DFT results

Q: What does RPBE give for Cu_Al at the Σ5 (310)[001] STGB of CsCl-type RuAl (solute coverage of one atom per 0.84 nm²) (remark: not checked against measurements)?
A: The minimum segregation energy over all sites, relative to a substitutional site in bulk RuAl (negative if bound) is -0.87 eV.

Task: estimate the DFT-r2SCAN result for Si substituting for Ru at the metastable form of the coincidence interface of RuAl(110) with O-terminated α-quartz SiO2(0001) (substituting for Ru 0.9 Å from the interface plane, one solute atom per 1.26 nm², matched at 10:6 surface cells, rotated by 0°, SiO2 strained by 1.1% and -1%) (remark: not checked against measurements; an idealized interface, with no sites tried inside the SiO2; the partner has distorted; the clean interface may be only metastable; may not be fully relaxed; the host has moments that may be an artifact; the interface was relaxed in a higher electronic state; the solute relaxes over 1 Å off that site).
Answer: impurity segregation energy with respect to a substitutional lattice site in bulk RuAl (negative if bound) -2.73 eV

Q: What does DFT-r2SCAN give for S substituting for Al at the coincidence interface of RuAl(110) with Ti-terminated TiN(111) (one solute atom per 1.64 nm², matched at 13:21 surface cells, rotated by 11.3°, TiN strained by 1.7% and -1.2%) (remark: not checked against measurements; an idealized interface, with no sites tried inside the TiN)?
A: The minimum segregation energy over all sites, relative to a substitutional site in bulk RuAl (negative if bound) is -1.19 eV.

Q: What does DFT-PBEsol give for substitutional P on Ru sites at the RuAl(110)/TaN(0001) interface (WC-type TaN, Ta-terminated) (area per solute 1.51 nm², supercell with 6:10 surface cells, rotation angle 24.7°, in-plane strains in TaN of 1.6% and -0.5%) (remark: not checked against measurements; an idealized interface, with no sites tried inside the TaN; a lower, rearranged form isn't counted)?
A: The minimum segregation energy over all sites, relative to a substitutional site in bulk RuAl (negative if bound) is -1.04 eV.